Calculated properties

| Crystal | Case | Functional | Remark | Quadrupole coupling C_Q of ¹⁷O [MHz] |
|---|---|---|---|---|
| a-InGaZnO4 cooled at a rate of 3 × 10¹² K/s | O atom (bonded to 1 In, 1 Ga and 1 Zn; 2.79 Å from the defect) at an O vacancy holding two H (charge +2; as one H on metal and a hydroxyl; the missing O was bonded to 1 In, 1 Ga and 2 Zn; nearest metals Ga at 1.9 Å, Zn at 2.1 Å, Zn at 2.5 Å, In at 2.6 Å and Ga at 3.5 Å) | LAK on r2SCAN geometries | such values missed their lab check; a learned potential made the glass; includes a lasting rearrangement of the glass | 4.87 |